DFT results

- SrTiO3 with the perovskite structure, (001) film at 0% biaxial strain, space group Cc, pseudocubic axes a ≤ b, single domain at 0 K and fixed strain: r2SCAN+rVV10 with PBEsol's Born charges and ε∞ (remark: this method missed its lab check; a very soft mode makes the permittivity uncertain normal to the film; functionals disagree on how polar it is; the cell is polar, so this may be a frozen ferroelectric's response; its symmetry isn't settled; omits the quantum motion that keeps real SrTiO3 non-polar) average total (electronic + ionic) dielectric constant 487, through-thickness static relative permittivity 620, static relative permittivity along the a axis 416, static dielectric constant along b 425, c-axis static dielectric constant 620
- tetragonal (P42/nmc) Hf0.5Zr0.5O2 with Al on 12.5% of the cation sites and W on 6.25% of the cation sites, stress-free, one quasi-random Hf13Zr13Al4W2O64 cell: r2SCAN+rVV10 (remark: this method missed its lab check; the tetragonal cell is distorted, and is tetragonal only on average) mean static dielectric constant at fixed strain 30.0, lowest principal low-frequency permittivity at constant strain, electronic plus ionic 18.4, intermediate principal clamped static permittivity ε^S 29.9, ε_max^S (static, largest principal value) 41.8
- Ti-site-substituted SrTiO3 in the perovskite structure (1 Zr per 8 f.u.), stress-free, space group R3, pseudocubic axes a ≤ b ≤ c, single domain at 0 K and fixed strain: LDA (remark: the same calculation in r2SCAN+rVV10 missed its lab check; the cell is polar, so this may be a frozen ferroelectric's response; omits the quantum motion that keeps real SrTiO3 non-polar) average total (electronic + ionic) dielectric constant 110, static relative permittivity along the a axis 110, static dielectric constant along b 110, c-axis static dielectric constant 110
- ZrO2 (Pca2₁) doped with Te at 6.25% of the cation sublattice, stress-free, Zr30Te2O64 SQS supercell, one configuration: r²SCAN mean static dielectric constant at fixed strain 26.5, clamped static relative permittivity along a (long axis) 23.6, b-axis static k value at fixed strain 28.8, clamped static relative permittivity along the polar axis c 27.0
- Hf0.5Zr0.5O2 with the monoclinic P21/c structure, Ca acceptors on 6.25% of the cation sublattice, O-site vacancies (3.12%) providing charge compensation, on a (111) polar-phase template at 0% epitaxial strain, in its own energetically favored orientation, one Hf15Zr15Ca2O62 quasirandom configuration: r²SCAN (remark: not checked against measurements; the monoclinic phase is strongly distorted) mean static dielectric constant at fixed strain 23.2, static out-of-plane κ at fixed strain, long axis ≈55° and twofold axis ≈55° from the film normal, normal within its acute angle 20.8, one third of the trace of the optical dielectric tensor 4.57, lowest principal low-frequency permittivity at constant strain, electronic plus ionic 16.7, intermediate principal clamped static permittivity ε^S 22.6, ε_max^S (static, largest principal value) 30.1
- monoclinic (P21/c) HfO2 with N on 3.12% of the anion sites and F on 3.12% of the anion sites, unstrained Hf32O60N2F2 supercell: r²SCAN mean static dielectric constant at fixed strain 17.5, lowest principal low-frequency permittivity at constant strain, electronic plus ionic 14.8, intermediate principal clamped static permittivity ε^S 18.3, ε_max^S (static, largest principal value) 19.3
- rutile TiO2 with 1 Mg for Ti and 2 interstitial H in 8 formula units, lowest arrangement found, stress-free, space group Cm, the ideal rutile cell's axes a ≤ b, single domain at 0 K and fixed strain: r2SCAN+rVV10 with PBEsol's Born charges and ε∞ (remark: this method missed its lab check; undoped rutile TiO2 comes out much too soft) average total (electronic + ionic) dielectric constant 58.3, static relative permittivity along the a axis 42.6, static dielectric constant along b 42.7, c-axis static dielectric constant 89.5
- SrZrO3 with the perovskite structure, monodomain P21/m phase under -3% (001) epitaxial strain, pseudocubic axes chosen so that a ≤ b, 0 K, lattice vectors fixed: GGA-PBEsol (remark: not checked against measurements) average total (electronic + ionic) dielectric constant 39.6, through-thickness static relative permittivity 61.7, static relative permittivity along the a axis 27.5, static dielectric constant along b 29.4, c-axis static dielectric constant 61.8
- monoclinic (P21/c) HfO2 with Al on 6.25% of the cation sites and compensating vacancies on 1.56% of the O sites, clamped to the polar phase's (001) plane at +1% biaxial strain, in its own lowest orientation, one quasi-random Hf30Al2O63 cell: LDA (remark: not checked against measurements) mean static dielectric constant at fixed strain 17.0, clamped static ε⊥ with the long axis and the twofold axis in-plane 19.6, one third of the trace of the optical dielectric tensor 4.86, lowest principal low-frequency permittivity at constant strain, electronic plus ionic 14.3, intermediate principal clamped static permittivity ε^S 17.2, ε_max^S (static, largest principal value) 19.6
- ZrO2 with the monoclinic P21/c structure, Dy acceptors on 12.5% of the cation sublattice, O-site vacancies (3.12%) providing charge compensation, stress-free, Zr28Dy4O62 SQS supercell, one configuration: HSE mean static dielectric constant at fixed strain 19.2, lowest principal low-frequency permittivity at constant strain, electronic plus ionic 16.7, intermediate principal clamped static permittivity ε^S 19.6, ε_max^S (static, largest principal value) 21.2
- Hf0.5Zr0.5O2 (Pca2₁) doped with Ti at 6.25% of the cation sublattice, (111) layer biaxially strained by +2%, one Hf15Zr15Ti2O64 quasirandom cell, no configurational averaging: GGA-PBEsol (remark: not checked against measurements) mean static dielectric constant at fixed strain 29.7, out-of-plane static dielectric constant at fixed strain 27.8, one third of the trace of the optical dielectric tensor 5.43, clamped static relative permittivity along a (long axis) 24.6, b-axis static k value at fixed strain 32.5, clamped static relative permittivity along the polar axis c 32.0
- ferroelectric Pca21-phase Hf0.25Zr0.75O2 with uncompensated V_O (4.69% of O sites), stress-free, Zr24Hf8O61 SQS supercell, one configuration: GGA-PBEsol (remark: not checked against measurements) mean static dielectric constant at fixed strain 25.2, one third of the trace of the optical dielectric tensor 6.24, clamped static relative permittivity along a (long axis) 22.6, b-axis static k value at fixed strain 27.3, clamped static relative permittivity along the polar axis c 25.6
- HfO2:Be (Pca2₁, 3.12% cation-site substitution, 1.56% of O sites vacant for charge balance), (111) layer biaxially strained by +2%, one Hf31BeO63 quasirandom cell, no configurational averaging: r²SCAN (remark: not checked against measurements) mean static dielectric constant at fixed strain 24.1, out-of-plane static dielectric constant at fixed strain 23.5, one third of the trace of the optical dielectric tensor 4.60, clamped static relative permittivity along a (long axis) 19.9, b-axis static k value at fixed strain 26.1, clamped static relative permittivity along the polar axis c 26.2
- P21/c monoclinic phase of HfO2 with La dopants on 6.25% of cation sites and Nb co-dopants on 6.25%, stress-free, Hf28La2Nb2O64 SQS supercell, one configuration: LDA mean static dielectric constant at fixed strain 19.2, lowest principal low-frequency permittivity at constant strain, electronic plus ionic 15.4, intermediate principal clamped static permittivity ε^S 20.1, ε_max^S (static, largest principal value) 22.1
- monoclinic (P21/c) ZrO2 with Nb on 12.5% of the cation sites and N on 6.25% of the anion sites, stress-free, one quasi-random Zr28Nb4O60N4 cell: GGA-PBEsol mean static dielectric constant at fixed strain 22.8, lowest principal low-frequency permittivity at constant strain, electronic plus ionic 18.0, intermediate principal clamped static permittivity ε^S 24.7, ε_max^S (static, largest principal value) 25.9
- rutile TiO2 with 1 Nd for Ti and 1 F for O in 8 formula units, lowest arrangement found, stress-free, space group P1, the ideal rutile cell's axes a ≤ b, single domain at 0 K and fixed strain: r2SCAN+rVV10 with PBEsol's Born charges and ε∞ (remark: this method missed its lab check; the rutile cell is partly reconstructed; the cell is polar, so this may be a frozen ferroelectric's response; undoped rutile TiO2 comes out much too soft) average total (electronic + ionic) dielectric constant 39.0, static relative permittivity along the a axis 32.5, static dielectric constant along b 33.2, c-axis static dielectric constant 51.4
- polar orthorhombic (Pca21) HfO2 with Zr on 50% of the cation sites, with the dopants filling adjacent cation planes in turn, normal to the polar phase's c axis, stress-free, Hf16Zr16O64 cell: GGA-PBEsol mean static dielectric constant at fixed strain 24.2, clamped static relative permittivity along a (long axis) 21.3, b-axis static k value at fixed strain 26.8, clamped static relative permittivity along the polar axis c 24.5
- Pca21-phase ZrO2 with silicon on 6.25% of its cation sites and charge-uncompensated vacancies on 1.56% of its O sites, stress-free, Zr30Si2O63 SQS supercell, one configuration: GGA-PBEsol (remark: not checked against measurements) mean static dielectric constant at fixed strain 26.3, one third of the trace of the optical dielectric tensor 5.70, clamped static relative permittivity along a (long axis) 21.0, b-axis static k value at fixed strain 28.7, clamped static relative permittivity along the polar axis c 29.2
- Hf0.5Zr0.5O2 with the monoclinic P21/c structure, Ga acceptors on 6.25% of the cation sublattice, O-site vacancies (1.56%) providing charge compensation, on a (111) polar-phase template at +2% epitaxial strain, in its own energetically favored orientation, one Hf15Zr15Ga2O63 quasirandom configuration: r2SCAN+rVV10 (remark: not checked against measurements) mean static dielectric constant at fixed strain 22.4, static permittivity normal to the film at fixed strain, with its long axis at about 55° to the film's normal, its twofold axis at about 55° to the film's normal and the normal within its obtuse angle 23.4, one third of the trace of the optical dielectric tensor 4.82, lowest principal low-frequency permittivity at constant strain, electronic plus ionic 19.8, intermediate principal clamped static permittivity ε^S 21.2, ε_max^S (static, largest principal value) 26.2
- Ti-site-substituted CaTiO3 in the perovskite structure (3 Hf per 8 f.u.), single stress-free SQS, space group P1, pseudocubic axes a ≤ b ≤ c, single-domain response at 0 K and constant strain: r2SCAN+rVV10 with PBEsol's Born charges and ε∞ (remark: this method missed its lab check; the cell is polar, so this may be a frozen ferroelectric's response; r2SCAN+rVV10 overestimates undoped CaTiO3's permittivity) average total (electronic + ionic) dielectric constant 71.0, static relative permittivity along the a axis 76.5, static dielectric constant along b 43.7, c-axis static dielectric constant 92.8
- rocksalt MgO with 4 Mg replaced by Be in a supercell of 16 formula units, one quasi-random cell, (001) film clamped to the lattice of NbN, space group P1, pseudocubic axes a ≤ b, single domain at 0 K and fixed strain: r2SCAN+rVV10 with PBEsol's Born charges and ε∞ (remark: this method missed its lab check; the rock-salt cell is far from its ideal form; r2SCAN+rVV10 misses the rise in permittivity seen in real (Be,Mg)O films) average total (electronic + ionic) dielectric constant 14.6, through-thickness static relative permittivity 9.50, static relative permittivity along the a axis 13.9, static dielectric constant along b 20.4, c-axis static dielectric constant 9.49
- anatase cell of 8 TiO2 units with 4 of its titanium atoms replaced by cerium, one quasirandom arrangement, sp. gr. P21, ideal anatase axes labeled so that a ≤ b, monodomain at T = 0 K, cell parameters fixed at zero-stress values: r2SCAN+rVV10 with PBEsol's Born charges and ε∞ (remark: this method missed its lab check; the anatase cell is probably only metastable; the anatase cell is partly reconstructed; functionals disagree on how polar it is) average total (electronic + ionic) dielectric constant 26.2, static relative permittivity along the a axis 24.7, static dielectric constant along b 24.7, c-axis static dielectric constant 29.1
- tetragonal Hf0.5Zr0.5O2 in P42/nmc with Al at 12.5% and Ge at 6.25% of the cation sites and O vacancies at 3.12% of the O sites for charge neutrality, stress-free, Hf13Zr13Al4Ge2O62 SQS supercell, one configuration: r2SCAN+rVV10 (remark: this method missed its lab check; the tetragonal cell is distorted, and is tetragonal only on average) mean static dielectric constant at fixed strain 24.3, lowest principal low-frequency permittivity at constant strain, electronic plus ionic 19.4, intermediate principal clamped static permittivity ε^S 23.8, ε_max^S (static, largest principal value) 29.6
- ZrO2:Sm (Pca2₁, 12.5% cation-site substitution, 3.12% of O sites vacant for charge balance), stress-free, Zr28Sm4O62 SQS supercell, one configuration: r²SCAN (remark: a more distorted form of the stress-free polar phase is lower) mean static dielectric constant at fixed strain 27.7, clamped static relative permittivity along a (long axis) 21.6, b-axis static k value at fixed strain 27.7, clamped static relative permittivity along the polar axis c 33.9